Computed values

Within PBE, rhombohedral ordered LiTa0.5Nb0.5O3 [R-3, rhombohedral] (+3% uniaxial strain along [11-20]) is found to have a mean transverse strain of -0.597 %.
rhombohedral PbSi4C5 [R3m, rhombohedral] (+1% uniaxial strain along [0001]) was studied in PBE, where its mean transverse strain equals -0.121 %.
rhombohedral TaVMoC2 [R3m, rhombohedral] (+1.5% uniaxial strain along [1-100]) was studied in r2SCAN, where its mean transverse strain equals -0.378 %.
Within PBEsol, GdZnPO [R-3m] (+0.5% uniaxial strain along [1-100]) is found to have a mean transverse strain of -0.131 %.
Within PBE+D3(BJ), NbMoS3Se [P3m1] (+0.5% uniaxial strain along [1-100]) is found to have a mean transverse strain of -0.097 %.
FeCoNi [P3m1] (+1% uniaxial strain along [0001]) was studied in PBEsol, where its mean transverse strain equals -0.222 %.
Within PBEsol, rhombohedral LiInO2 [R-3m, rhombohedral] (+0.75% uniaxial strain along [0001]) is found to have a mean transverse strain of -0.095 %.
rhombohedral InScZnO4 [R3m, rhombohedral] (-1% uniaxial strain along [11-20]) was studied in LDA, where its mean transverse strain equals 0.379 %.
Within PBE, ferroelectric LiNbO3 (+1% uniaxial strain along [1-100]) is found to have a mean transverse strain of -0.240 %.
Within PBEsol, rhombohedral NiO [R-3m, rhombohedral] (-1% uniaxial strain along [11-20]) is found to have a mean transverse strain of 0.377 %.
Within PBEsol, rhombohedral Hf2WTi2C5 [R3m, rhombohedral] (+0.75% uniaxial strain along [1-100]) is found to have a mean transverse strain of -0.160 %.
Within PBEsol, Hg2SeTe [P3m1] (+2.4% uniaxial strain along [11-20]) is found to have a mean transverse strain of -0.916 %.
rhombohedral InGaNSb [R3m, rhombohedral] (-1.6% uniaxial strain along [0001]) was studied in PBEsol, where its mean transverse strain equals 0.468 %.
Within r2SCAN+D3(BJ), rhombohedral ordered In0.5Ga0.5Se [R3m, rhombohedral] (+3% uniaxial strain along [1-100]) is found to have a mean transverse strain of -0.748 %.
CuAu-ordered GaP0.5As0.5 (-0.5% uniaxial strain along [001]) was studied in PBEsol, where its mean transverse strain equals 0.152 %.
TaO2F [P4/mmm] (+0.75% uniaxial strain along [110]) was studied in PBEsol, where its mean transverse strain equals -0.261 %.